We ran r2SCAN meta-GGA on BaAu6In4 (P-6) and found that its V/N is 22.4 Å3/atom.